alpha-Pa: calculated and measured properties

Cohesive energy
- calculated, r2SCAN meta-GGA: 6.37 eV/atom
- measured: 606 kJ/mol, or 6.281 eV per atom (0 K)
- measured: 563 kJ/mol, or 5.84 eV per atom (sublimation enthalpy to atoms)
- measured: 606.7 kJ/mol, or 6.288 eV per atom (standard enthalpy of atomisation)

Bulk modulus
- calculated, r2SCAN meta-GGA: 100 GPa
- calculated, r²SCAN+SOC: 99.77 GPa
- calculated, DFT (PBEsol): 108.8 GPa
- calculated, PET-OMat-S (machine-learned potential): 85.28 GPa
- measured: 118 GPa (Pa-I, body-centered tetragonal, 298 K, isothermal, Birch-Murnaghan fit, high-pressure X-ray diffraction)

Lattice constant a
- calculated, r2SCAN meta-GGA: 3.929 Å
- calculated, DFT (PBEsol): 3.863 Å
- measured: 3.932 Å (tetragonal, 298 K)

Density
- calculated, r2SCAN meta-GGA: 15.67 g/cm³
- calculated, DFT (PBEsol): 16.38 g/cm³
- measured: 15.37 g/cm³ (body-centred tetragonal, 293 K, X-ray)
- measured: 15.4 g/cm³ (293 K, given as specific gravity)
- measured: 15.423 g/cm³

Debye temperature
- calculated, r2SCAN meta-GGA: 197 K
- measured: 185 K (single crystal, calorimetric, small-sample calorimetry)
- measured: 180 K (calorimetric)

Band gap
- calculated, DFT (PBEsol): 0.00 eV
- calculated, r2SCAN meta-GGA: 0.00 eV
- calculated, r²SCAN+SOC: 0.00 eV
- calculated, AM05+SOC: 0.00 eV
- measured: 0 eV (a metal, no gap)